Computed values

| Compound | Case | Theory | Remark | Result |
|---|---|---|---|---|
| reaction N2H4* → 2 NH2* on Mo(110) precovered with 1.7 PhEt per nm² | 1.75 nm² cell, PhEt: ethylbenzene | harmonic transition-state theory on optB88-vdW//rev-vdW-DF2 | the same calculation in rev-vdW-DF2 missed its lab check on clean surfaces' barriers; the search may have missed a lower arrangement of the layer | log10(k_f/s⁻¹) at 200 °C 11.2; log10(k_f/s⁻¹) at 300 °C 11.6; log10(k_f/s⁻¹) at 400 °C 11.9; log10 of the reverse rate constant in s⁻¹ at 300 °C, per site at unit coverages -14.3 |
| surface reaction CH₄_ads → CH₃_ads + H_ads on single-crystal Ru(10-11) | - | harmonic transition-state theory on RPBE//rev-vdW-DF2 | the reactant is unbound in this method, so this means little | log10(k_f/s⁻¹) at 200 °C 5.1; log10(k_f/s⁻¹) at 300 °C 6.2; log10(k_f/s⁻¹) at 400 °C 7.0 |
| surface step CH₂CHCHCO* + O* → CHCHCHCO* + OH* on the (211) face of rhodium | - | harmonic transition-state theory on rev-vdW-DF2 | this method missed its lab check on barriers | log10 of the forward rate coefficient in s⁻¹ per surface site at 200 °C, for unit coverages of the reactants 0.7; log10 of the forward rate coefficient in s⁻¹ per surface site at 300 °C, for unit coverages of the reactants 2.8; log10 of the forward rate coefficient in s⁻¹ per surface site at 400 °C, for unit coverages of the reactants 4.2; log10 of the reverse rate constant in s⁻¹ at 300 °C, per site at unit coverages 0.9 |
| the reaction C2H2* → 2 CH* on Si-terminated tetragonal MoSi2(112) | - | harmonic transition-state theory on optB88-vdW//rev-vdW-DF2 | the same calculation in rev-vdW-DF2 missed its lab check on barriers; the surface itself rearranges | log10(k_f/s⁻¹) at 200 °C 2.3; log10(k_f/s⁻¹) at 300 °C 4.2; log10(k_f/s⁻¹) at 400 °C 5.6; log10 of the reverse rate constant in s⁻¹ at 300 °C, per site at unit coverages -1.7; log₁₀ of the surface reaction probability per collision from the gas phase at 300 °C 0.0 |
| reaction cyclo[CH2CH2CH2CH2CH2CH]* → cyclo[CH2CH2CH2CH2CHCH]* + H* on Mo/N-terminated β-Mo2N(001) | - | harmonic transition-state theory on r2SCAN+rVV10//rev-vdW-DF2 | the same calculation in rev-vdW-DF2 missed its lab check on barriers | log10(k_f/s⁻¹) at 200 °C 8.2; log10(k_f/s⁻¹) at 300 °C 9.2; log10(k_f/s⁻¹) at 400 °C 9.9; log10 of the reverse rate constant in s⁻¹ at 300 °C, per site at unit coverages 6.8 |
| loss of one Cl atom from adsorbed AlCl₄ to the surface, forming AlCl₃* and Cl*, on Al-terminated RuAl(100) | - | harmonic transition-state theory on rev-vdW-DF2 | this method missed its lab check on barriers | log10(k_f/s⁻¹) at 200 °C 10.5; log10(k_f/s⁻¹) at 300 °C 10.9; log10(k_f/s⁻¹) at 400 °C 11.2; log10 of the reverse rate constant in s⁻¹ at 300 °C, per site at unit coverages 10.1 |
| decomposition of adsorbed cyclo[CCH₂CHCHCHCHCHCH] to adsorbed cyclo[CCH₂CCHCHCHCHCH] and adsorbed H on Si-terminated PtSi(011) (cell axes b < a < c) | - | harmonic transition-state theory on RPBE//rev-vdW-DF2 | - | log10(k_f/s⁻¹) at 200 °C -1.5; log10(k_f/s⁻¹) at 300 °C 1.0; log10(k_f/s⁻¹) at 400 °C 2.8; log10 of the reverse rate constant in s⁻¹ at 300 °C, per site at unit coverages 2.2 |
| CCCC(a) → 2 C2(a) over Ir(211) | - | harmonic transition-state theory on RPBE//rev-vdW-DF2 | - | log10(k_f/s⁻¹) at 200 °C 5.6; log10(k_f/s⁻¹) at 300 °C 7.0; log10(k_f/s⁻¹) at 400 °C 7.9; log10 of the reverse rate constant in s⁻¹ at 300 °C, per site at unit coverages -2.1 |
| loss of one H atom from adsorbed C₂H₂ to the surface, forming CHC* and H*, on Si-terminated CoSi₂(111) | - | harmonic transition-state theory on rev-vdW-DF2 | this method missed its lab check on barriers | log10(k_f/s⁻¹) at 200 °C -3.6; log10(k_f/s⁻¹) at 300 °C -0.6; log10(k_f/s⁻¹) at 400 °C 1.5; log10 of the reverse rate constant in s⁻¹ at 300 °C, per site at unit coverages 5.7; log₁₀ of the surface reaction probability per collision from the gas phase at 300 °C 0.0 |